Relaxed structures from a DFT study of Si on P's site at the In core of the 90° Shockley partial in InP (F-43m)

They can include metastable forms and reference structures, such as a clean host or a free molecule. Learned potentials proposed many of the starting structures, and made any amorphous part.

The defect in the dipole's cell (In288P287Si, net moment 1 μB), relaxed in r2SCAN:
576
Lattice="20.4103 -20.5032 0.021 22.9027 20.5032 -0.0398 0 0 16.707" pbc="T T T"
P 21.252 -17.52 0.018
In 23.647 -16.66 0.018
P 16.289 -14.092 0.016
P 23.529 -14.102 0.011
In 18.707 -13.239 0.013
In 25.916 -13.221 0.011
P 11.418 -10.684 0.02
P 18.675 -10.676 0.01
P 25.882 -10.668 0.005
In 13.838 -9.802 0.009
In 21.089 -9.825 0.007
In 28.278 -9.81 0.001
P 21.129 -7.263 0.007
P 28.301 -7.258 0.001
In 8.949 -6.394 0.007
In 16.315 -6.39 0.013
In 23.539 -6.401 0.002
In 30.702 -6.417 0.014
P 30.783 -3.855 -0.007
P 37.696 -3.911 -0.003
P 16.443 -3.828 0.027
P 23.678 -3.839 -0.004
In 18.893 -2.985 0.015
In 1.162 0.429 0.023
In 21.701 0.441 0.004
P 36.896 2.936 0.004
P 22.049 2.986 -0.001
In 39.309 3.85 -0.016
In 17.38 3.915 -0.005
In 24.474 3.86 -0.013
P 31.885 6.347 0.029
P 24.59 6.415 -0.007
P 17.441 6.456 0.002
In 34.311 7.236 -0.006
In 19.834 7.294 -0.007
In 27.015 7.255 -0.005
P 12.649 9.82 -0.021
P 19.838 9.844 0.001
P 27.048 9.816 -0.009
In 15.045 10.655 0.024
In 22.236 10.694 -0.01
In 29.47 10.665 0.002
P 22.181 13.249 -0.011
P 29.438 13.229 -0.021
In 17.395 14.048 -0.007
In 24.585 14.096 -0.022
P 24.458 16.652 -0.033
In 19.646 17.502 -0.024
P 3.583 -0.45 0.056
P 19.277 -0.442 0.052
In 31.876 3.765 0.089
P 15.006 13.198 0.074
In 14.507 0.611 0.192
In 33.192 -3.073 0.257
P 33.943 -0.606 0.866
In 11.987 0.675 1.385
P 36 -0.616 1.758
P 12.683 -3.697 1.998
P 30.018 -0.495 1.968
In 25.356 0.443 1.985
P 11.45 3.127 1.966
In 6.831 3.843 2.043
In 13.805 4.017 2.017
In 9.079 7.285 2.043
P 17.647 -17.507 2.104
In 20.056 -16.651 2.104
P 19.923 -14.096 2.098
P 27.115 -14.106 2.083
In 15.03 -13.276 2.104
In 22.328 -13.245 2.095
P 15.033 -10.693 2.099
P 22.288 -10.687 2.091
P 29.453 -10.679 2.083
In 31.859 -9.881 2.084
In 10.213 -9.793 2.111
In 17.458 -9.828 2.1
In 24.687 -9.827 2.091
P 17.505 -7.258 2.108
P 24.716 -7.271 2.086
P 31.842 -7.349 2.084
P 10.223 -7.21 2.093
In 19.932 -6.409 2.097
In 27.114 -6.418 2.082
In 12.648 -6.286 2.052
P 5.205 -3.851 2.094
P 27.214 -3.861 2.066
P 20.075 -3.846 2.105
In 36.514 -3.126 2.102
In 7.628 -2.996 2.105
In 22.502 -2.973 2.08
In 29.612 -3.035 2.073
In 15.205 -2.94 2.092
P 22.907 -0.431 2.066
In 4.813 0.423 2.12
In 40.873 0.446 2.066
P 4.449 2.97 2.077
P 18.47 2.982 2.097
P 25.694 2.987 2.059
In 35.55 3.706 2.083
In 28.157 3.812 2.06
In 20.875 3.852 2.09
P 35.51 6.307 2.072
P 20.989 6.41 2.087
P 28.236 6.379 2.075
P 13.851 6.535 2.072
In 30.674 7.22 2.121
In 16.261 7.301 2.088
In 23.395 7.273 2.083
P 16.251 9.839 2.109
P 23.426 9.831 2.082
P 30.7 9.801 2.091
In 18.643 10.688 2.093
In 25.838 10.68 2.079
P 18.585 13.236 2.095
P 25.799 13.241 2.071
In 20.974 14.097 2.079
In 28.215 14.091 2.069
P 20.843 16.651 2.069
In 23.232 17.512 2.056
P 22.881 20.062 2.06
In 34.225 -6.525 2.211
P 7.267 -0.443 2.156
P 15.716 -0.42 2.211
In 18.142 0.432 2.162
P 33.032 2.878 2.231
P 34.163 -3.992 2.382
In 32.333 0.406 2.593
Si 11.435 -0.301 3.827
In 28.81 0.421 4.013
In 37.082 0.418 4.037
P 30.627 -4.069 4.144
In 26.073 -2.987 4.15
In 11.424 -2.877 4.12
P 26.418 -0.441 4.119
P 39.577 -0.432 4.077
In 8.655 0.494 4.104
P 8.018 2.996 4.139
P 14.868 3.06 4.135
In 39.297 3.831 4.141
In 10.349 3.954 4.097
P 10.284 6.487 4.138
P 24.447 16.646 4.147
In 19.635 17.532 4.145
P 21.266 -17.521 4.187
In 23.664 -16.666 4.181
P 16.28 -14.11 4.186
P 23.524 -14.113 4.18
In 18.699 -13.252 4.183
In 25.917 -13.262 4.169
P 11.417 -10.698 4.195
P 18.674 -10.69 4.182
P 25.86 -10.711 4.175
In 28.25 -9.866 4.171
In 13.827 -9.78 4.176
In 21.087 -9.837 4.179
P 21.13 -7.277 4.178
P 28.241 -7.329 4.171
P 13.849 -7.192 4.156
In 30.654 -6.587 4.179
In 8.985 -6.355 4.187
In 16.296 -6.371 4.191
In 23.535 -6.409 4.171
P 23.668 -3.853 4.164
P 37.693 -3.881 4.215
P 8.962 -3.782 4.177
P 16.401 -3.803 4.201
In 3.951 -3.009 4.181
In 18.87 -2.974 4.186
P 3.597 -0.46 4.17
P 19.291 -0.435 4.247
In 1.177 0.431 4.167
In 21.737 0.434 4.177
In 14.42 0.537 4.203
P 29.349 2.939 4.17
P 22.063 2.982 4.167
P 36.858 2.966 4.156
In 24.489 3.846 4.152
In 17.299 3.855 4.173
P 31.875 6.343 4.233
P 17.399 6.412 4.184
P 24.601 6.407 4.163
In 34.31 7.217 4.167
In 12.671 7.327 4.168
In 19.801 7.265 4.175
In 27.024 7.255 4.162
P 19.824 9.821 4.18
P 27.059 9.821 4.163
P 12.645 9.857 4.173
In 15.057 10.64 4.207
In 22.222 10.683 4.172
In 29.481 10.681 4.173
P 22.173 13.24 4.168
P 29.467 13.253 4.156
In 17.391 14.071 4.19
In 24.577 14.09 4.159
In 31.849 3.764 4.314
P 15.025 13.172 4.256
In 32.917 -3.121 4.457
P 32.219 -0.634 5.047
P 30.154 -0.645 5.913
P 7.287 -0.411 6.145
P 27.166 -3.899 6.249
P 12.686 -3.726 6.232
In 29.562 -3.137 6.218
In 7.634 -2.967 6.246
P 36.096 -0.476 6.179
In 4.831 0.421 6.205
In 40.824 0.432 6.175
In 25.328 0.453 6.237
In 11.443 0.677 6.19
P 4.454 2.968 6.237
P 25.677 2.996 6.248
In 20.873 3.843 6.25
In 28.125 3.839 6.236
In 6.831 3.85 6.231
In 9.08 7.29 6.229
P 25.806 13.241 6.245
In 28.222 14.095 6.242
P 20.838 16.666 6.237
In 23.229 17.525 6.231
P 22.873 20.075 6.195
P 17.621 -17.516 6.271
In 20.039 -16.667 6.269
P 19.911 -14.108 6.273
P 27.116 -14.1 6.256
In 22.317 -13.257 6.266
In 15.071 -13.235 6.276
P 15.049 -10.665 6.26
P 22.276 -10.698 6.269
P 29.453 -10.673 6.262
In 31.855 -9.859 6.289
In 10.216 -9.804 6.288
In 17.473 -9.82 6.269
In 24.675 -9.838 6.258
P 17.519 -7.258 6.262
P 24.696 -7.284 6.262
P 31.837 -7.327 6.293
P 10.221 -7.219 6.279
In 27.096 -6.45 6.261
In 19.943 -6.409 6.265
In 12.65 -6.316 6.259
P 20.084 -3.852 6.258
P 5.215 -3.845 6.267
In 22.51 -2.983 6.255
In 36.482 -3.016 6.287
In 15.184 -2.911 6.289
P 22.914 -0.442 6.255
In 18.011 0.444 6.291
P 18.456 2.982 6.26
P 11.465 3.181 6.266
In 35.639 3.823 6.288
In 13.875 3.972 6.279
P 20.991 6.405 6.259
P 28.227 6.4 6.258
P 35.558 6.389 6.258
P 13.851 6.501 6.259
In 30.663 7.242 6.305
In 16.256 7.296 6.281
In 23.399 7.266 6.251
P 16.249 9.835 6.299
P 23.431 9.827 6.256
P 30.695 9.816 6.269
In 18.642 10.685 6.269
In 25.844 10.677 6.252
P 18.589 13.232 6.274
In 20.973 14.11 6.253
In 34.23 -6.51 6.357
P 15.492 -0.344 6.374
P 33.21 2.942 6.4
P 34.169 -3.979 6.46
In 33.748 0.444 6.786
P 10.591 -0.487 8.241
P 26.616 -0.434 8.248
In 29.12 0.423 8.165
P 21.258 -17.526 8.349
In 23.654 -16.67 8.341
P 23.528 -14.111 8.348
In 25.91 -13.224 8.329
P 25.873 -10.674 8.343
In 28.267 -9.821 8.346
P 13.882 -7.237 8.326
In 16.317 -6.39 8.348
P 30.726 -3.895 8.345
P 16.449 -3.827 8.33
P 23.676 -3.842 8.347
In 11.299 -2.986 8.282
In 18.901 -2.982 8.345
In 26.084 -2.961 8.335
P 3.667 -0.425 8.324
P 19.295 -0.441 8.318
P 39.737 -0.441 8.301
In 1.204 0.426 8.313
In 21.718 0.44 8.315
In 37.312 0.374 8.271
P 7.961 2.999 8.339
P 22.056 2.987 8.339
P 29.391 2.965 8.298
In 39.296 3.84 8.334
In 24.48 3.86 8.334
P 24.594 6.416 8.344
P 10.261 6.496 8.331
In 27.019 7.255 8.348
P 12.651 9.83 8.347
P 27.051 9.818 8.346
In 22.242 10.705 8.344
P 29.441 13.234 8.339
P 22.189 13.261 8.339
In 24.594 14.11 8.333
P 24.472 16.669 8.316
In 19.628 17.511 8.33
P 16.286 -14.099 8.368
In 18.703 -13.244 8.364
P 11.419 -10.691 8.381
P 18.673 -10.68 8.361
In 13.84 -9.812 8.356
In 21.087 -9.827 8.357
P 21.127 -7.266 8.359
P 28.279 -7.274 8.352
In 8.952 -6.394 8.366
In 23.537 -6.403 8.353
In 30.678 -6.443 8.37
P 37.673 -3.886 8.37
P 8.864 -3.832 8.362
In 3.979 -2.98 8.359
In 8.205 0.438 8.361
P 36.886 2.931 8.354
P 15.019 3.129 8.364
In 17.393 3.926 8.367
In 10.295 3.967 8.376
P 31.885 6.345 8.389
P 17.449 6.466 8.366
In 34.314 7.225 8.356
In 12.664 7.299 8.354
In 19.841 7.303 8.353
P 19.844 9.851 8.357
In 15.047 10.665 8.389
In 29.473 10.668 8.358
P 15.001 13.206 8.436
In 17.381 14.074 8.357
In 31.879 3.763 8.452
In 33.108 -3.054 8.583
In 14.522 0.623 8.586
P 33.82 -0.642 9.117
In 12.081 0.623 9.962
P 35.971 -0.524 10.239
P 12.761 -3.746 10.31
In 25.361 0.441 10.333
P 17.645 -17.511 10.448
In 20.053 -16.656 10.441
P 19.925 -14.099 10.445
P 27.089 -14.051 10.421
In 22.33 -13.248 10.437
P 22.286 -10.69 10.441
P 29.447 -10.649 10.438
In 31.86 -9.866 10.449
In 24.684 -9.83 10.437
P 24.708 -7.273 10.44
P 31.846 -7.336 10.442
In 19.932 -6.403 10.447
In 27.105 -6.417 10.435
In 12.673 -6.328 10.396
P 27.199 -3.862 10.427
P 20.074 -3.838 10.447
In 22.504 -2.969 10.431
In 29.597 -3.037 10.431
In 15.277 -2.933 10.422
P 29.987 -0.497 10.354
P 22.907 -0.426 10.4
In 40.9 0.441 10.391
P 4.403 2.972 10.422
P 18.513 2.99 10.447
P 25.7 2.987 10.409
P 11.447 3.069 10.424
In 28.163 3.81 10.414
In 6.753 3.91 10.395
In 20.905 3.863 10.439
In 13.809 3.976 10.426
P 35.516 6.295 10.431
P 21.007 6.419 10.44
P 28.242 6.381 10.429
P 13.852 6.504 10.449
In 9.059 7.321 10.408
In 23.409 7.284 10.436
P 23.438 9.842 10.435
P 30.705 9.806 10.447
In 18.64 10.69 10.446
In 25.849 10.695 10.433
P 18.585 13.239 10.444
P 25.814 13.257 10.425
In 20.974 14.101 10.429
In 28.23 14.117 10.43
P 20.847 16.652 10.411
In 23.233 17.517 10.401
P 22.914 20.068 10.357
In 15.033 -13.279 10.459
P 15.036 -10.694 10.451
In 10.215 -9.785 10.47
In 17.46 -9.824 10.451
P 17.504 -7.252 10.452
P 10.231 -7.196 10.454
P 5.233 -3.825 10.457
In 36.504 -3.014 10.466
In 7.654 -2.931 10.482
P 15.896 -0.44 10.475
In 4.803 0.427 10.461
In 18.268 0.434 10.463
In 35.57 3.685 10.456
In 30.68 7.221 10.481
In 16.257 7.294 10.454
P 16.249 9.834 10.469
In 34.223 -6.483 10.566
P 7.254 -0.386 10.555
P 33.042 2.861 10.586
P 34.161 -3.954 10.704
In 32.331 0.38 10.908
P 12.371 -0.453 12.271
In 37.236 0.414 12.333
In 28.795 0.427 12.391
P 21.237 -17.522 12.537
In 23.631 -16.661 12.534
P 16.295 -14.1 12.541
P 23.513 -14.107 12.532
In 18.711 -13.244 12.535
In 25.901 -13.245 12.528
P 11.422 -10.696 12.548
P 18.679 -10.68 12.535
P 25.854 -10.695 12.53
In 13.834 -9.785 12.532
In 21.093 -9.83 12.532
In 28.242 -9.846 12.526
P 21.127 -7.268 12.533
P 28.241 -7.311 12.526
P 13.859 -7.198 12.518
In 30.655 -6.571 12.531
In 16.304 -6.369 12.543
In 23.535 -6.406 12.528
In 9.03 -6.259 12.543
P 30.637 -4.054 12.501
P 37.711 -3.868 12.541
P 23.661 -3.847 12.524
P 9.066 -3.649 12.541
In 3.943 -2.999 12.533
In 18.886 -2.965 12.539
In 26.069 -2.985 12.515
In 11.636 -2.913 12.459
P 3.555 -0.455 12.497
P 26.401 -0.436 12.487
P 39.719 -0.427 12.471
In 1.152 0.431 12.496
In 21.769 0.439 12.53
P 29.35 2.942 12.529
P 14.938 2.983 12.488
P 22.084 2.988 12.521
P 36.89 2.965 12.53
P 7.885 3.113 12.492
In 17.324 3.848 12.525
In 39.312 3.84 12.498
In 24.504 3.855 12.504
In 10.263 3.977 12.5
P 17.413 6.405 12.537
P 24.615 6.418 12.515
P 10.261 6.512 12.486
In 34.315 7.217 12.518
In 12.658 7.319 12.532
In 19.809 7.265 12.527
In 27.037 7.273 12.513
P 19.828 9.819 12.528
P 27.079 9.844 12.515
P 12.645 9.853 12.529
In 22.225 10.684 12.523
In 29.503 10.718 12.525
P 22.174 13.239 12.517
P 29.509 13.302 12.51
In 17.394 14.086 12.535
In 24.576 14.092 12.51
P 24.443 16.646 12.495
In 19.662 17.536 12.5
P 16.42 -3.801 12.556
P 19.336 -0.431 12.597
In 14.751 0.412 12.576
P 31.882 6.331 12.59
In 15.053 10.65 12.561
P 15.027 13.185 12.603
In 8.382 0.595 12.676
In 31.862 3.744 12.668
In 32.932 -3.106 12.791
P 32.253 -0.62 13.429
In 10.848 0.605 13.977
P 30.178 -0.626 14.278
P 36.189 -0.471 14.485
P 11.442 3.047 14.535
P 17.631 -17.512 14.636
In 20.042 -16.656 14.633
P 19.918 -14.098 14.63
P 27.089 -14.064 14.628
In 15.079 -13.227 14.628
In 22.325 -13.249 14.628
P 15.053 -10.657 14.621
P 22.282 -10.69 14.625
P 29.448 -10.649 14.614
In 10.217 -9.788 14.632
In 17.477 -9.812 14.625
In 24.681 -9.833 14.623
In 31.854 -9.845 14.637
P 24.704 -7.278 14.62
P 31.847 -7.311 14.642
P 10.23 -7.2 14.626
P 17.516 -7.248 14.625
In 19.941 -6.401 14.624
In 27.103 -6.439 14.62
In 12.666 -6.317 14.628
P 5.204 -3.859 14.61
P 27.185 -3.887 14.61
P 20.077 -3.842 14.626
P 12.734 -3.731 14.64
In 29.584 -3.116 14.576
In 22.504 -2.976 14.617
In 36.521 -3.016 14.62
In 7.612 -2.939 14.599
P 6.997 -0.448 14.583
P 22.895 -0.433 14.636
In 4.634 0.42 14.62
In 40.908 0.442 14.551
In 25.31 0.46 14.603
P 4.389 2.978 14.606
P 18.486 2.982 14.616
P 25.676 3.001 14.608
In 20.892 3.847 14.605
In 28.123 3.85 14.589
In 35.665 3.839 14.633
In 6.754 3.89 14.605
In 13.827 3.88 14.58
P 13.841 6.432 14.595
P 20.999 6.407 14.612
P 28.229 6.41 14.611
P 35.565 6.401 14.613
In 9.059 7.315 14.575
In 16.235 7.269 14.623
In 23.405 7.268 14.602
P 16.242 9.815 14.645
P 23.432 9.827 14.608
P 30.7 9.824 14.619
In 18.635 10.669 14.616
In 25.844 10.676 14.603
P 18.59 13.218 14.613
P 25.801 13.235 14.595
In 20.974 14.097 14.606
In 28.215 14.09 14.591
P 20.847 16.651 14.592
In 23.233 17.518 14.586
P 22.927 20.072 14.572
In 34.24 -6.494 14.706
In 15.231 -2.92 14.667
In 18.111 0.439 14.679
In 30.667 7.248 14.651
P 34.197 -3.954 14.803
P 15.655 -0.381 14.801
P 33.237 2.933 14.767
In 33.883 0.451 15.116
P 10.567 -0.447 16.317
In 29.106 0.434 16.51
In 37.38 0.4 16.544
In 11.27 -2.911 16.631
P 26.608 -0.429 16.605
In 10.279 3.945 16.597
P 10.254 6.481 16.648
P 13.877 -7.226 16.704
P 8.857 -3.837 16.695
In 3.963 -2.997 16.705
In 26.086 -2.958 16.689
P 39.778 -0.445 16.658
In 8.185 0.379 16.651
P 7.952 2.959 16.651
P 29.388 2.973 16.651
P 15.006 3.114 16.689
In 12.657 7.285 16.669
